Calculated properties

- m-HfO₂ (1̄11) slab in vacuum (P21/c, 6 cation layers), with 2 H2O taken up on each face, doped with 1 Al for Hf and 1 interstitial H per 44 Å² cell, dopants in the second cation layer: r2SCAN+rVV10 (remark: not checked against measurements) mean effective coordination number of Al 6.0, mean bond length of Al 1.951 Å, mean Bader charge of Al 2.53 e, shortest distance from Al to H 2.12 Å, mean change in the bond vectors far from the dopants 0.00 Å